DFT results

TiAl (space group P4/mmm), Br trapped at a vacancy of Al, Br next to 8 Ti and 4 Al by r²SCAN+rVV10 on rescaled r²SCAN geometries (remark: not checked against measurements; run without spin, though r2SCAN would give the crystal moments) -> binding energy of interstitial bromine to the vacancy excluding ZPE (positive for attraction) 4.80 eV, vacancy trap binding energy for the bromine interstitial (attraction positive, r2SCAN ZPVE included) 4.82 eV
TiSi (space group Pnma), Br trapped at a vacancy of Si, Br next to 5 Ti and 2 Si by RPBE on rescaled r²SCAN geometries (remark: not checked against measurements; the lowest interstitial has a host atom off its site, which may take a high barrier to reach; in the undisturbed crystal it would dissolve less, bind to vacancies more strongly and perhaps move faster; the small cell strains the interstitial, raising its energy) -> binding energy of interstitial bromine to the vacancy excluding ZPE (positive for attraction) 5.85 eV, vacancy trap binding energy for the bromine interstitial (attraction positive, r2SCAN ZPVE included) 5.85 eV
Ni2Si (space group Pnma), Br trapped at a vacancy of Ni, the lowest of the inequivalent Ni sites, Br next to 9 Ni and 1 Si, one Si atom moved from its own site to a site of Ni by r2SCAN (remark: not checked against measurements; the whole cell distorts with the interstitial, so it may depend much on the cell's size; the small cell strains the interstitial, raising its energy; includes the vacancy's move to another kind of site) -> binding energy of interstitial bromine to the vacancy excluding ZPE (positive for attraction) 2.98 eV, interstitial Br–vacancy binding energy including zero-point energy (positive = attractive) 2.98 eV
Al (space group Fm$\bar{3}$m, No. 225), one bromine atom captured by a single vacancy, Br next to 12 Al by RPBE on rescaled r²SCAN geometries (remark: not checked against measurements; the small cell strains the interstitial, raising its energy) -> binding energy of interstitial bromine to the vacancy excluding ZPE (positive for attraction) 2.95 eV, vacancy trap binding energy for the bromine interstitial (attraction positive, r2SCAN ZPVE included) 2.97 eV